{"formula": "gas-phase reaction Co(nacnac)2 → Co(nacnac) + nacnac", "case": "nacnac: N,N'-dimethyl-2,4-pentanediiminato", "xc": "ωB97M(2)//PBE0-D3(BJ)", "remark": "not checked against measurements", "bond-breaking enthalpy at 298 K [kJ mol⁻¹]": 411.7}
{"formula": "gaseous WCp(CO)(NO)⁺", "case": "doublet, cation of: carbonyl(cyclopentadienyl)(nitrosyl)tungsten", "xc": "ωB97X-D3(BJ)", "zero-point energy E_ZP [eV]": 2.773}
{"formula": "alpha-SnO", "case": "point defect Ag_Sn, with the pure elements as reservoirs", "xc": "HSE06", "remark": "an unsure finite-size correction; not checked against measurements", "formation energy ΔE_f with the Fermi level at the center of the bandgap [eV]": 1.26, "stable charge state q at midgap E_F [e]": -1, "formation energy in the -1 charge state with the Fermi level at the valence band maximum [eV]": 1.43}
{"formula": "t-phase ZrO₂ (P42/nmc) with 3.12% Ca (cation-site basis) and 1.56% compensating O vacancies (O-site basis)", "case": "clamped to the polar phase's (111) plane at -2% biaxial strain, in its own lowest orientation, one quasi-random Zr31CaO63 cell", "xc": "r²SCAN+rVV10", "mass density [g/cm3]": 6.016, "effective IR-active phonon frequency [cm-1]": 220}
{"formula": "amorphous phase of In-Ga-Zn-O with 2:1:2 cation stoichiometry", "case": "O vacancy (charge +1; the missing O was bonded to 3 In; nearest metals In at 2.1 Å, In at 2.2 Å, In at 2.6 Å, In at 3.3 Å and Zn at 3.5 Å)", "xc": "HSE06", "remark": "not checked against measurements; a learned potential made the glass", "energy of charge state q minus the mean energy of states q−1 and q+1 (q is never stable when positive) [eV]": 0.13}
{"formula": "the reaction HCOOH* + Cl* → HCOO* + HCl* on Mo(321)", "xc": "harmonic transition-state theory on RPBE//rev-vdW-DF2", "lg(k_f/s⁻¹) at 200 °C, site-normalised, unit coverages": -3.1, "lg(k_f/s⁻¹) at 300 °C, site-normalised, unit coverages": -0.3, "lg(k_f/s⁻¹) at 400 °C, site-normalised, unit coverages": 1.7, "log10 of the site-normalized backward rate constant in s⁻¹ at unit coverages, 300 °C": 9.3}
{"formula": "tetragonal Pd₅MgP", "sg": "P4/mmm, no. 123", "xc": "LAK", "remark": "not checked against measurements", "ballistic conductance per unit area across the (001) plane [×10¹⁵ S/m²]": 0.454, "ballistic conductance per unit area across the (100) plane [×10¹⁵ S/m²]": 0.347, "ballistic conductance per unit area across the (110) plane [×10¹⁵ S/m²]": 0.371, "ballistic conductance per unit area across the (101) plane [×10¹⁵ S/m²]": 0.413, "ballistic conductance per unit area across the (111) plane [×10¹⁵ S/m²]": 0.410, "direction-averaged specific Sharvin conductance [×10¹⁵ S/m²]": 0.417}
{"formula": "an O vacancy near the interface of amorphous Al2O3 on amorphous InGaZnO4", "case": "6.4 Å into the amorphous InGaZnO4 from interface 1, total charge 0, reaction: the O vacancy + H2 → 2 H on its cations", "xc": "RPBE", "remark": "one path at one site in one model; an end point may not be fully relaxed; more than one step, with one saddle converged; not checked against measurements", "transition-state energy relative to the isolated neutral site and gas-phase H₂ [eV]": 2.44}